Simulation summary

We ran r2SCAN meta-GGA on Sc3SbO7 (Cmcm) (remark: has imaginary modes; without LO-TO splitting) and found that its highest phonon wavenumber at q = 0 (without LO–TO splitting) is 873 cm⁻¹.

We ran r2SCAN meta-GGA on In7RhGeO8 (F-43m, cubic) (remark: without LO-TO splitting) and found that its highest phonon wavenumber at q = 0 (without LO–TO splitting) is 712 cm⁻¹.

When Ba4Hf3TiO12 (Amm2, orthorhombic) is calculated with r2SCAN meta-GGA (remark: without LO-TO splitting), the highest phonon wavenumber at q = 0 (without LO–TO splitting) is 728 cm⁻¹.

We ran r2SCAN meta-GGA on Dy2W3O12 (C2/c, monoclinic) (remark: without LO-TO splitting) and found that its highest phonon wavenumber at q = 0 (without LO–TO splitting) is 957 cm⁻¹.

When Ca5Al2Si2N8 (Pbcn, orthorhombic) is calculated with r2SCAN meta-GGA (remark: without LO-TO splitting), the highest phonon wavenumber at q = 0 (without LO–TO splitting) is 948 cm⁻¹.

We ran r2SCAN meta-GGA on NaSr4B3N6 (Im-3m) (remark: without LO-TO splitting) and found that its highest phonon wavenumber at q = 0 (without LO–TO splitting) is 1714 cm⁻¹.

We ran r2SCAN+rVV10 on Ge2SeS (P21/m, monoclinic) (remark: without LO-TO splitting) and found that its highest phonon wavenumber at q = 0 (without LO–TO splitting) is 313 cm⁻¹.

When LuZnPO (R-3m) is calculated with r2SCAN meta-GGA (remark: without LO-TO splitting), the highest phonon wavenumber at q = 0 (without LO–TO splitting) is 490 cm⁻¹.

When La2Ti2O5S2 (I4/mmm, tetragonal) is calculated with r2SCAN meta-GGA (remark: has imaginary modes; without LO-TO splitting), the highest phonon wavenumber at q = 0 (without LO–TO splitting) is 886 cm⁻¹.

When Ca3Si2As4 (P21/c, monoclinic) is calculated with r2SCAN meta-GGA (remark: without LO-TO splitting), the highest phonon wavenumber at q = 0 (without LO–TO splitting) is 492 cm⁻¹.

We ran r2SCAN+U on MnTi2SbO8 (Cmmm) (remark: without LO-TO splitting) and found that its highest phonon wavenumber at q = 0 (without LO–TO splitting) is 778 cm⁻¹.

When Sr4SnTe5 (I4) is calculated with r2SCAN+rVV10 (remark: without LO-TO splitting), the highest phonon wavenumber at q = 0 (without LO–TO splitting) is 132 cm⁻¹.

When alpha-Bi2Ti4O11 is calculated with r2SCAN meta-GGA (remark: without LO-TO splitting), the highest phonon wavenumber at q = 0 (without LO–TO splitting) is 891 cm⁻¹.

We ran r2SCAN meta-GGA on CdZn4Se5 (P3m1, trigonal) (remark: without LO-TO splitting) and found that its highest phonon wavenumber at q = 0 (without LO–TO splitting) is 244 cm⁻¹.

When LiErS2 (R-3m, rhombohedral) is calculated with r2SCAN meta-GGA (remark: without LO-TO splitting), the highest phonon wavenumber at q = 0 (without LO–TO splitting) is 293 cm⁻¹.

When Sn2P2Se6 (Pc) is calculated with r2SCAN+rVV10 (remark: without LO-TO splitting), the highest phonon wavenumber at q = 0 (without LO–TO splitting) is 470 cm⁻¹.

We ran r2SCAN meta-GGA on 2-MnP4 (P-1, triclinic) (remark: without LO-TO splitting) and found that its highest phonon wavenumber at q = 0 (without LO–TO splitting) is 537 cm⁻¹.

When SrMg2NiF8 (Cmmm, orthorhombic) is calculated with r2SCAN+U (remark: has imaginary modes; without LO-TO splitting), the highest phonon wavenumber at q = 0 (without LO–TO splitting) is 520 cm⁻¹.

When LaB2C2 (P4/mbm, tetragonal) is calculated with r2SCAN meta-GGA (remark: without LO-TO splitting), the highest phonon wavenumber at q = 0 (without LO–TO splitting) is 1284 cm⁻¹.

When BiPdTeO6 (P-31c, trigonal) is calculated with r2SCAN meta-GGA (remark: without LO-TO splitting), the highest phonon wavenumber at q = 0 (without LO–TO splitting) is 659 cm⁻¹.

When Ba6Te5Se (C2/m, monoclinic) is calculated with r2SCAN+rVV10 (remark: without LO-TO splitting), the highest phonon wavenumber at q = 0 (without LO–TO splitting) is 119 cm⁻¹.

We ran r2SCAN meta-GGA on Li2SO4·H2O (P21, monoclinic) (remark: without LO-TO splitting) and found that its highest phonon wavenumber at q = 0 (without LO–TO splitting) is 3646 cm⁻¹.

When hexagonal Y(OH)3 is calculated with r2SCAN meta-GGA (remark: without LO-TO splitting), the highest phonon wavenumber at q = 0 (without LO–TO splitting) is 3799 cm⁻¹.

We ran r2SCAN+rVV10 on HgCdTe2 (Pbcn, orthorhombic) (remark: without LO-TO splitting) and found that its highest phonon wavenumber at q = 0 (without LO–TO splitting) is 194 cm⁻¹.

We ran r2SCAN+rVV10 on BaCuSnSe3 (P21/m) (remark: has imaginary modes; without LO-TO splitting) and found that its highest phonon wavenumber at q = 0 (without LO–TO splitting) is 194 cm⁻¹.

We ran r2SCAN meta-GGA on Sr11In7 (Fm-3m, cubic) (remark: without LO-TO splitting) and found that its highest phonon wavenumber at q = 0 (without LO–TO splitting) is 167 cm⁻¹.

When Cu2Ga2Se3S (C2, monoclinic) is calculated with r2SCAN meta-GGA (remark: without LO-TO splitting), the highest phonon wavenumber at q = 0 (without LO–TO splitting) is 328 cm⁻¹.

When Ca2MnGeO6 (P21/c, monoclinic) is calculated with r2SCAN+U (remark: without LO-TO splitting), the highest phonon wavenumber at q = 0 (without LO–TO splitting) is 776 cm⁻¹.

We ran r2SCAN meta-GGA on BaZn2Sn2 (P4/nmm) (remark: without LO-TO splitting) and found that its highest phonon wavenumber at q = 0 (without LO–TO splitting) is 181 cm⁻¹.

We ran r2SCAN+U on CoV3O8 (P1, triclinic) (remark: without LO-TO splitting) and found that its highest phonon wavenumber at q = 0 (without LO–TO splitting) is 989 cm⁻¹.

We ran r2SCAN meta-GGA on CuCoPtS4 (Imma) (remark: without LO-TO splitting) and found that its highest phonon wavenumber at q = 0 (without LO–TO splitting) is 410 cm⁻¹.

We ran r2SCAN+U on Fr2Ti2O5 (C2/m, monoclinic) (remark: without LO-TO splitting) and found that its highest phonon wavenumber at q = 0 (without LO–TO splitting) is 877 cm⁻¹.